formula, space group, functional, result
RbAlS2O8, P-3m1, DFT-r2SCAN, effective mass of electrons in the (001) plane 0.52 m0; electron mass parallel to the c-axis 0.55 m0
PdLiCsF6, P312, DFT-r2SCAN, effective mass of electrons in the (001) plane 12 m0; electron mass parallel to the c-axis 25 m0
Ag5IF4, C2/m, DFT-r2SCAN, electron effective mass at 7° from the normal to the bc plane 0.23 m0; electron effective mass along b 0.30 m0; me* (7° from [001]) 0.31 m0
CH7ClCuN2O6, Pnma, r²SCAN+rVV10, electron effective mass along b 4.0 m0; a-axis electron effective mass 37 m0
Cs3AgP2O8, C2/m, DFT-r2SCAN, electron effective mass along b 1.2 m0; me* (3° from [001]) 13 m0
Gd2Cu2O2TeSe, P4mm, DFT-r2SCAN, effective mass of electrons in the (001) plane 0.33 m0; electron mass parallel to the c-axis 0.60 m0
Zn2PbBaF8, I-4, DFT-r2SCAN, effective mass of electrons in the (001) plane 0.76 m0; electron mass parallel to the c-axis 0.95 m0
TlBSe3, Cc, DFT-r2SCAN, me* (13° from c*) 0.27 m0; electron effective mass along b 0.43 m0; electron effective mass at 13° from the a axis 0.79 m0
ZnAcSbO5, C2/c, DFT-r2SCAN, me* (7° from [001]) 0.35 m0; electron effective mass perpendicular to that direction 0.32 m0
Tm2TbNa3Te6, C2/m, r²SCAN+rVV10, a-axis electron effective mass 0.39 m0; electron effective mass along b 0.39 m0; conduction-band effective mass normal to the (001) plane 0.64 m0
Cs5GeAs3, Pnma, r²SCAN+rVV10, electron effective mass along b 1.1 m0; a-axis electron effective mass 1.4 m0; electron mass parallel to the c-axis 4.0 m0
NASICON-type Na3Sc2P3O12, Cc, DFT-r2SCAN, me* (7° from c*) 7.1 m0; electron effective mass along b 11 m0; electron effective mass at 7° from the a axis 12 m0